Simulation summary

r²SCAN gives Ni<sub>2</sub>Zn<sub>13</sub> (P-1) a density of states at the Fermi level of 0.26 per eV per atom.
r²SCAN gives Mg<sub>6</sub>In<sub>5</sub>Bi (Cmmm) a ρλ along the worst axis of 12.0 ×10⁻¹⁶ Ω m².
r²SCAN predicts that RbLiTb<sub>2</sub>S<sub>4</sub> (Cmcm) (remark: 4f levels left out) has an E above hull of 2 meV atom⁻¹ and a mass density of 4.63 g/cm3.
r²SCAN predicts that La<sub>2</sub>Pt<sub>7</sub> (R-3m) has a calculated energy gap of 0.00 eV.
r2SCAN+rVV10 gives KAg<sub>2</sub>YCl<sub>6</sub> (R3) a centroid of the occupied Cl 3p PDOS (E<sub>VBM</sub> = 0) of -2.89 eV.
r2SCAN+rVV10 predicts that Ba<sub>3</sub>V<sub>2</sub>S<sub>8</sub> (R-3m) has an effective mass of conduction electrons within the a–b plane of 2.5 m₀ and an electron effective mass along c of 2.2 m₀.
r²SCAN gives SrPd4Sn2 (I4/mcm) a mean atoms-in-molecules (AIM) charge on Sr of 1.41 e, a mean atoms-in-molecules (AIM) charge on Pd of -0.58 e and a mean atoms-in-molecules (AIM) charge on Sn of 0.45 e.
r2SCAN+U predicts that Sr<sub>7</sub>Mn<sub>4</sub>O<sub>12</sub> (P2<sub>1</sub>/c) has a stiffness coefficient c<sub>44</sub> of 43.7 GPa, a stiffness coefficient c<sub>55</sub> of 56.5 GPa, a stiffness coefficient c<sub>66</sub> of 56.2 GPa, a stiffness coefficient c<sub>15</sub> of -10.8 GPa, a stiffness coefficient c<sub>25</sub> of 4.8 GPa and a stiffness coefficient c<sub>35</sub> of -9.8 GPa.
r²SCAN gives Zr<sub>8</sub>C<sub>5</sub>N<sub>3</sub> (R-3m) an unscreened free-carrier plasma energy ħω_p of 5.66 eV, a minimum Drude plasma frequency over polarization directions of 5.60 eV, a lowest plasmon energy of 15.47 eV, a solar absorptance α<sub>s</sub> (opaque) of 50 %, a visible light transmission (VLT) through a 10 nm film of 59 % and an energy width ΔE of the hyperbolic window of 0.00 eV.
r²SCAN predicts that TbWB<sub>4</sub> (Pbam) has a bulk-to-shear modulus ratio of 1.11, a longitudinal wave velocity of 7.11 km/s, a transverse speed of sound of 4.55 km/s, a mean sound velocity v<sub>m</sub> of 5.00 km/s, a Debye temperature θ<sub>D</sub> of 676 K and a minimum lattice contribution to the thermal conductivity of 1.9 W/(m·K).
r²SCAN gives Zn<sub>2</sub>InGa (Cmcm) a ρλ along the worst axis of 11.3 ×10⁻¹⁶ Ω m².
r2SCAN+rVV10 shifted to the HSE06 gap predicts that Sr<sub>2</sub>SnBiAs (P2<sub>1</sub>/m) has a calculated absorption onset relative to the band gap of 0.51 eV, a threshold energy for direct absorption of 10 per micrometer of 1.74 eV, a direct-transition absorption coefficient α(589 nm) of 29 per μm and an ideal PCE at 0.5 μm absorber thickness (direct transitions only) of 7.6 %.
r²SCAN gives YAu<sub>3</sub>Ga<sub>3</sub> (P2<sub>1</sub>/m) a ΔH<sub>f</sub> of -0.53 eV/atom.
r²SCAN predicts that CoSi<sub>4</sub> (I4/mmm) (remark: metallic, and in good metals electrons carry most of the heat) has a bulk-to-shear modulus ratio of 1.55, a longitudinal wave velocity of 8.40 km/s, a transverse speed of sound of 4.95 km/s, a mean sound velocity v<sub>m</sub> of 5.48 km/s, a Debye temperature θ<sub>D</sub> of 679 K and a minimum lattice contribution to the thermal conductivity of 1.8 W/(m·K).
r2SCAN shifted to the HSE06 gap gives Hg<sub>2</sub>P<sub>3</sub>Cl (C2/c) a refractive index at 589 nm in a direction 40° from the a axis of 3.56, a refractive index along the b axis at 589 nm of 3.64 and an index of refraction at 589 nm for light polarized 32° from the c-axis of 3.87.
r2SCAN+U gives Ca2WMoO6 (C2/m) a Ca-site V<sub>zz</sub> of -2.02 ×10²¹ V/m², a Ca quadrupolar asymmetry parameter η<sub>Q</sub> of 0.37, a magnitude of e²qQ/h at the Ca site of 1.99 MHz, a max. NQR freq. (Ca) of 0.420 MHz, a W-site V<sub>zz</sub> of 14.0 ×10²¹ V/m² and a W quadrupolar asymmetry parameter η<sub>Q</sub> of 0.30.